DFT results

With DFT (r2SCAN), we obtain for O_i near the SiO$_{2}$/Si$_{3}$N$_{4}$ interface (0.5 Å inside a-Si$_{3}$N$_{4}$ from interface 1, Si coordination number 2 (q = +1) and 2 (q = -2)) (remark: one site in one model; the defect moves or rebonds away from this site; its depth differs with its charge; the same calculation in HSE06 missed its lab check) a transition level above valence band of amorphous Si3N4 (-1/-2) of 1.27 eV.